B3LYP-D4/C-PCM run on the second transition state in the aqueous cleavage of the Si-O bond of SiF2-O in the ring SiF2O(SiH2O)2 (a cluster model of strained SiO2) by acid hydrolysis with H3O⁺, 3 further explicit waters, etchant at 1 mol/L, associative path; at this point: 2 H transfers finished: Si-O distance (bond to the leaving group) = 1.888 Å, magnitude of the imaginary frequency = 392 cm-1
r2SCAN+rVV10 with HSE06 band edges run on indium antimonide-I, Al_In defect, in the growth that favours it most, with chemical potentials relative to the elements of -0.07 eV for Al and 0 eV for In (remark: an unsure finite-size correction; not checked against measurements) finished: formation energy with Fermi level at valence band top (charge 0) = 0.06 eV, formation energy with Fermi level in mid gap = 0.06 eV
B2GP-PLYP-D3(BJ)//ωB97X-D3(BJ) run on the gas-phase dissociative electron attachment e⁻ + SnMe3Br → SnMe2Br⁻ + CH3 (remark: not checked against measurements) finished: thermochemical threshold energy at 0 K = 0.48 eV
hybrid DFT (HSE06) run on O vacancy near the interface between monoclinic HfO2(001) and amorphous SiO2, HfO2 on top, 1.5 Å into the monoclinic HfO2 from interface 1, at a site bonded to 3 Hf (remark: one site in one model) finished: net spin moment (charge state 0) = 0.00 μB, shortest distance across the vacancy, Hf-Hf (charge state 0) = 3.33 Å
RPBE at r2SCAN's lattice run on wurtzite gallium nitride, P_N defect, charge 0, C3v symmetry, local vibrational mode: the highest of 2, 2-fold degenerate, in a phonon gap (remark: its lab check passed, but had no case like this) finished: harmonic wavenumber = 475 cm-1
r2SCAN+rVV10 run on calcium-doped tetragonal Hf0.25Zr0.75O2 (space group P42/nmc) with Ca on 3.12% of its cation sites and compensating vacancies on 1.56% of its O sites, stress-free, one quasi-random Zr24Hf7CaO63 cell finished: effective coordination number of Ca = 6.7, mean bond length of Ca = 2.322 Å, effective coordination number of Zr = 6.7, mean bond length of Zr = 2.155 Å, effective coordination number of Hf = 6.6, mean bond length of Hf = 2.136 Å
hybrid DFT (HSE06) run on diamond-cubic Ge (Fd-3m), interstitial F, at the measured lattice, charge +1, C2 symmetry, local vibrational mode: the only one, an asymmetric Ge-F-Ge stretch finished: harmonic wavenumber (64-site cell, one k-point) = 521 cm-1
DFT (r2SCAN) run on O interstitial solute at the Sigma 3 (111) symmetric tilt grain boundary with [1-10] tilt axis in CsCl-type RuAl, one solute atom per 0.62 nm² (remark: not checked against measurements) finished: segregation energy from an interstitial site in bulk RuAl (negative if bound) (most stable site) = -0.62 eV
ωB97M-V/SMD//B3LYP-D4 run on the first transition state in the aqueous cleavage of the Si-O bond of Si(NH2)(OH)2-OSiH3 (a cluster model of silicon oxynitride) by HF, 3 further explicit waters, etchant at 1 mol/L, associative path; at this point: Si-F forms finished: Si-O Wiberg bond order (bond to the leaving group) = 0.74, intrinsic atomic orbital charge on the central Si = 1.91 e, intrinsic atomic orbital charge on the leaving O = -1.02 e, Si-F Wiberg bond order (forming bond) = 0.13
r2SCAN+rVV10 run on B2H6(ads) on Si0.5Ge0.5(100)-(2×1)-Cl, with two Cl per dimer, one on each atom, coverage 0.82 per nm², intact (remark: one random arrangement of the alloy) finished: deformation energy of the surface = 0.00 eV, deformation energy of the adsorbate = 0.00 eV, interaction energy of the deformed adsorbate and surface = -0.19 eV, nonlocal dispersion term of the adsorption energy = -0.12 eV
HSE06 ΔSCF on r2SCAN+rVV10 geometries run on Si(100)-(2×1) with the dangling bond of every dimer atom saturated by one Cl, surface Si atom (bonded to 3 Si, and to I of the adsorbate; 1.9 Å below the adsorbate-free surface's top heavy atom) beside reacted HfI4 (split into ClHfI3 (with Cl from the slab, with no bond to the surface) and I (on Si)), coverage 0.85 per nm² (remark: its lab check passed, but had no case like this; other products may be lower) finished: core-level Si 2p3/2 binding energy (from the vacuum level of the adsorbate-free surface, calibrated to one measured line) = 105.71 eV, core-level Si 2p3/2 binding-energy shift (relative to the substrate's own line) = 0.64 eV
optB88-vdW//rev-vdW-DF2 run on the reaction Ta((CH3)3CN)(N(CH3)2)* → Ta((CH3)3CN)* + N(CH3)2* on Al-terminated Al3Ta(110) (remark: this method puts whole depositions too far uphill) finished: reaction energy (each species adsorbed separately) = 0.66 eV
RPBE + Boltzmann transport with electron-phonon scattering run on B2 LuAu (remark: the same calculation in r2SCAN missed its lab check on Hall coefficients for a constant mean free path) finished: ordinary weak-field Hall coefficient at 295 K (negative if electron-like) = 1.06 ×10⁻¹⁰ m³/C, phonon-limited Hall mobility at 295 K = 6.5 cm²/(V s)
rev-vdW-DF2//r2SCAN+rVV10 run on clean Mo(110), reaction WF6 → WF5* + F*, 1.12 nm² cell (remark: r2SCAN+rVV10 missed its lab check on barriers; a higher saddle may lie on the way; a lower path may exist) finished: transition-state energy (relative to the separated reactants) = -1.64 eV
r2SCAN+rVV10 run on Cu2O(100) with a bridging OH density of 5.6 nm⁻², as a model of the native oxide on Cu, reaction O-H* + HfI4 → O-HfI3* + HI, 1.43 nm² cell (remark: this method missed its lab check on barriers; includes a rearrangement of the surface) finished: activation barrier (from the adsorbed state) = 1.08 eV
ωB97M-V//ωB97X-D3(BJ) run on the gas-phase dissociation GaHBr⁺ → GaH⁺ + Br (remark: not checked against measurements) finished: dissociation energy at 0 K = 3.31 eV